Simulation summary

At the HSE06@PBE level, trigonal ordered W0.5Mo0.5SeTe (P3m1, no. 156) shows a calculated E_gap of 0.98 eV.